First-principles data

crystal & space group & case & theory & ionization energy [eV] \\
\hline
(010) ordered CdSe$_{0.5}$Te$_{0.5}$ surface & No. 26 & slab thickness = 7.7 Å & vdW-DF3-opt1 & 5.46 \\
gadolinium thallium telluride GdTlTe$_{2}$ & No. 166 & (11$\bar{2}$0) slab, slab thickness = 8.8 Å & mBEEF & 4.97 \\
AlNaFr₂Cl₆ (110) & #225 & t_film = 10.9 Å & sX-LDA & 7.39 \\
(100) Hf$_{2}$N$_{2}$O surface & No. 12 & slab thickness = 4.4 Å & r2SCAN & 5.02 \\